Computed values

- (100) TiVGe<sub>2</sub> surface (#44), thickness t = 6.4 Å: PBEsol density of states within about 0.2 eV of the Fermi energy 0.869 states/eV per atom
- Co3Ru (P63/mmc), (0001) surface, 4.0 Å film: PBEsol (remark: doubtful) density of states within about 0.2 eV of the Fermi energy 1.362 states/eV per atom
- (0001) rhombohedral nickel subsulfide surface, thickness t = 14.0 Å: PBE density of states within about 0.2 eV of the Fermi energy 0.712 states/eV per atom
- (10-10) Li<sub>5</sub>Bi surface (#155), thickness t = 9.1 Å: PBEsol density of states within about 0.2 eV of the Fermi energy 0.357 states/eV per atom
- (010) Ni<sub>2</sub>AuAg surface (#12), thickness t = 4.2 Å: LDA density of states within about 0.2 eV of the Fermi energy 1.348 states/eV per atom, electron spin polarization in an energy window around E<sub>F</sub> -69.59 %, max. atomic spin moment m<sub>s</sub> 0.745 μB
- Ge<sub>2</sub>Si (#139), sheet, 1L nanosheet: LDA (VWN) (remark: doubtful) density of states within about 0.2 eV of the Fermi energy 0.450 states/eV per atom
- (11-20) TaSiC<sub>2</sub> surface (#160), thickness t = 4.8 Å: PBE density of states within about 0.2 eV of the Fermi energy 0.275 states/eV per atom
- lithium, (110) film, thickness ≈ 11 Å: WC density of states within about 0.2 eV of the Fermi energy 0.524 states/eV per atom